Calculated properties

Task: estimate the r²SCAN result for CdMg3S2Te2 (Pm) (+1.5% biaxial (001) strain at constant perpendicular cell length).
Answer: E_strain 4.092 meV/atom and ⟨σ∥⟩ (tension positive) 1.484 GPa

Q: What does SevenNet-l3i5+D3(BJ) (machine-learned potential) give for GeCl4 (I-42m) (remark: without LO-TO splitting)?
A: The highest Γ-point phonon frequency is 410 cm-1.

Q: What does r²SCAN give for Ba2OsBiO6 (R-3) (remark: not the ground state; without LO-TO splitting)?
A: The highest Γ-point phonon frequency is 734 cm-1.

Task: estimate the LDA result for Rb3CuI2 (Immm).
Answer: average volume per atom 43.3 Å³ per atom

Q: What does TM give for AgInSe2 (R-3m) (+1.5% isotropic strain within the (11-20) plane)?
A: The density of electronic states g(E) within roughly 0.2 eV on either side of the Fermi level is 0.237 states/eV per atom and the avg. Fermi velocity vF is 3.382 10⁵ m/s.

Q: What does optPBE-vdW give for Ru2SiGe3 (P3m1)?
A: The formation energy is 0.18 eV per atom.

Q: What does HISS give for Pt2CoAl3 (P4/mmm) (remark: without LO-TO splitting)?
A: The highest Γ-point phonon frequency is 408 cm-1.

Q: What does r2SCAN+D3(BJ)-ATM give for LiIrTe2 (P-3m1)?
A: The calculated Eg^dir is 0.651 eV.

Task: estimate the SOGGA result for RuNi4Al5 (P4/mmm).
Answer: formation energy -0.67 eV per atom

Q: What does SevenNet-l3i5 (machine-learned potential) give for Ga2BAlN3P (Pm) (remark: without LO-TO splitting)?
A: The highest Γ-point phonon frequency is 804 cm-1.

Task: estimate the r²SCAN result for RbKBaSrBr6 (R3) (remark: without LO-TO splitting).
Answer: highest Γ-point phonon frequency 142 cm-1

Task: estimate the r²SCAN result for KS (P63/mmc).
Answer: static dielectric constant κ 6.2